Computed values

LDA predicts that NiPdIn4 in P4/mmm has a volume per atom of 19.7 Å³ per atom.
r²SCAN gives VHfNbC3 in P-3m1 an E_form of -0.76 eV per atom.
r2SCAN+SOC gives Ga5BN6 in P3m1 a conduction-band effective mass of 0.22 mₑ.
GGA-PBEsol predicts that Sr2ZnGa3 in Cm has a volume per atom of 22.6 Å³ per atom.
r2SCAN+D3(BJ) gives Fr2Cs2CuBr3 in Cmmm, orthorhombic a max. Γ phonon freq. (computed cell) of 81.58 cm-1.
HSE gives Mg3GaN3 in P4/mmm, tetragonal a bulk elastic modulus of 106 GPa.
WC predicts that BaNiSn2Ge in I4mm, tetragonal (lattice fixed to that of SrNiSn2Ge) has an average DOS within approximately ±0.2 eV of the Fermi level of 0.323 states/eV per atom.
GGA-PBEsol predicts that InAl3Sb4 in Pmm2, orthorhombic (+1.6% strain applied along the [100] axis) (remark: doubtful) has a low-frequency dielectric constant of 14.8.
PET-OMat-S (machine-learned potential) gives SrLiAs in P-6m2 a frequency of the lowest Γ-point optical mode (negative values denote imaginary frequencies) of 83.47 cm-1.
r²SCAN gives Cs2Au2Zn2TeSe3 in Cm, monoclinic a hole effective mass (harmonic mean over directions) of 0.691 mₑ, a max. Γ phonon freq. (computed cell) of 224.0 cm-1 and an enthalpy of mixing ΔH_mix from the Cmme end members CsAuZnSe2 and CsAuZnTe2 of 4.611 meV atom⁻¹.
r²SCAN predicts that Cu4Zr2Se3S3 in Cm (-4.5% biaxial strain in the (001) plane) has a theoretical min. direct gap of 0.412 eV.
MGGAC predicts that LiScAuGa in F-43m, cubic has a hole effective mass (harmonic mean over directions) of 0.334 mₑ.